Simulation summary

wurtzite silicon carbide, (10-10) in-plane biaxial strain of -0.8% by GFN1-xTB (tight binding) -> average electron effective mass 0.54 m_e; vs measured: unstrained SiC (α, P63mc): electron mass 0.6 m_e (averaged effective mass)
dolomite-type MgCdC₂O₆, +1.8% [1-100]/[0001] shear strain by GLLB-SC -> average electron effective mass 0.87 m_e
SiO2 (space group P6222) by LDA -> average electron effective mass 0.53 m_e; vs measured: SiO2 (amorphous): electron mass 0.5 m_e (film, tunnelling effective mass, thermally grown thin oxide, Fowler-Nordheim tunnelling)
gamma-tellurium dioxide by PBE -> average electron effective mass 0.71 m_e